With PET-OMAD-S (machine-learned potential), we obtain for SnGe3HfSiAs8 in Pm a lowest optical phonon frequency at Γ (imaginary shown as negative) of -54.60 cm⁻¹.

Calculations on Co2Ni in P4/nmm with EAM (force field) yield a lowest optical phonon frequency at Γ (imaginary shown as negative) of 104.2 cm⁻¹.

Calculations on PbZrO2Se in P4/mmm (under 7.5 GPa) with PBEsol yield a lowest optical phonon frequency at Γ (imaginary shown as negative) of -220.0 cm⁻¹.

With SevenNet-l3i5 (machine-learned potential), we obtain for ScGa3N4 in Pm-3m (+1.5% biaxial strain in the (110) plane, other dimensions held) a lowest optical phonon frequency at Γ (imaginary shown as negative) of -137.4 cm⁻¹.

Calculations on YSc2N3 in Cmcm (-0.75% axial strain in the [010] direction) with PBE yield a lowest optical phonon frequency at Γ (imaginary shown as negative) of -64.36 cm⁻¹.

With PW91, we obtain for Ti2N2O in Cmc21 a lowest optical phonon frequency at Γ (imaginary shown as negative) of 86.35 cm⁻¹.

Calculations on LuScTa2O8 in P2 with MACE-MPA-0+D3(BJ) (machine-learned potential) yield a lowest optical phonon frequency at Γ (imaginary shown as negative) of 93.32 cm⁻¹.

Calculations on Ge3SiO8 in Cmmm (+1.5% biaxial strain parallel to (100), zero out-of-plane strain) with PBE yield a lowest optical phonon frequency at Γ (imaginary shown as negative) of 172.7 cm⁻¹, an ε∞ (isotropic average) of 4.415 and a static refractive index n(0) averaged over directions of 2.101.

Calculations on WO3 in Cmcm (-3% uniaxial strain along [100]) with r²SCAN yield a lowest optical phonon frequency at Γ (imaginary shown as negative) of -79.65 cm⁻¹.

With PBEsol+D3, we obtain for Ca2ZnO2Cl2 in I4/mmm (at 10 GPa) a lowest optical phonon frequency at Γ (imaginary shown as negative) of 128.0 cm⁻¹.

Calculations on a nanosheet of PtSe2 (lattice fixed to that of ZrSe2) with CHGNet 0.3.0 (machine-learned potential) yield a lowest optical phonon frequency at Γ (imaginary shown as negative) of 94.80 cm⁻¹.

With r²SCAN, we obtain for a nanosheet of BSb a lowest optical phonon frequency at Γ (imaginary shown as negative) of 91.41 cm⁻¹.

Calculations on rutile (TiO2) (+1% (001) biaxial strain) with MACE-MPA-0 (machine-learned potential) yield a lowest optical phonon frequency at Γ (imaginary shown as negative) of -120.5 cm⁻¹.

With PBE, we obtain for Mg3CdZn2Se6 in P3m1 (shear strain of +3.38% between the [1-100] and [0001] directions) a lowest optical phonon frequency at Γ (imaginary shown as negative) of 24.10 cm⁻¹.

Calculations on RuNi in P4/mmm (lattice fixed to that of RuIr) with MACE-MPA-0 (machine-learned potential) yield a lowest optical phonon frequency at Γ (imaginary shown as negative) of 88.41 cm⁻¹.

With SevenNet-0 (machine-learned potential), we obtain for ScInN2 in P4/mmm (+2% axial strain in the [001] direction) a lowest optical phonon frequency at Γ (imaginary shown as negative) of 153.4 cm⁻¹.

With PET-OMat-S (machine-learned potential), we obtain for V5C2N3 in R-3m a lowest optical phonon frequency at Γ (imaginary shown as negative) of 101.0 cm⁻¹.

Calculations on AlGaO3 in R3c with PET-OMAD-S (machine-learned potential) yield a lowest optical phonon frequency at Γ (imaginary shown as negative) of 191.9 cm⁻¹.

With MACE-MPA-0 (machine-learned potential), we obtain for KS3Cl in R3m a lowest optical phonon frequency at Γ (imaginary shown as negative) of -34.99 cm⁻¹.

Calculations on Ga2AlPAs2 in P3m1 with GFN1-xTB (tight binding) yield a lowest optical phonon frequency at Γ (imaginary shown as negative) of 45.73 cm⁻¹.

With PBE, we obtain for HfSiO4 in Cmmm a lowest optical phonon frequency at Γ (imaginary shown as negative) of 152.0 cm⁻¹, an ε∞ (isotropic average) of 4.292 and a static refractive index n(0) averaged over directions of 2.072. Measurements on HfSiO4 (phase not stated) find an electronic permittivity of 3.8.

Calculations on NiTe in P6_3/mmc (lattice fixed to that of CrTe) with PBEsol yield a lowest optical phonon frequency at Γ (imaginary shown as negative) of 65.83 cm⁻¹.

With SevenNet-0 (machine-learned potential), we obtain for InGaNSb in Pmn2_1 a lowest optical phonon frequency at Γ (imaginary shown as negative) of 16.17 cm⁻¹.

Calculations on ZnSiN2 in P3m1 with PET-OMAD-S+D3(BJ) (machine-learned potential) yield a lowest optical phonon frequency at Γ (imaginary shown as negative) of 172.8 cm⁻¹.